Simulation summary

DFT (r2SCAN) gives Li2AlGaI8 (C2) a shortest distance from Li to its first shell of neighbours of 2.788 Å and a longest distance from Li to its first shell of neighbours of 2.792 Å.

DFT (r2SCAN) predicts that LiNb3O8 (Cm) has a shortest distance from Li to its first shell of neighbours of 1.874 Å and a longest distance from Li to its first shell of neighbours of 2.164 Å.